Calculated properties

Sr4RhO6 (R-3c) / r2SCAN meta-GGA (remark: the magnetic order is undecided) / net spin moment 0.09 μ_B/atom
AlTm2Te (Cmcm) / r2SCAN meta-GGA (remark: 4f moments left out) / net spin moment 0.00 μ_B/atom
NdRbS2(10-17) slab (R-3m) / r2SCAN meta-GGA / specific surface energy 0.45 J m-2
rhombohedral germanium telluride(01-12) slab / r²SCAN+rVV10 / specific surface energy 0.37 J m-2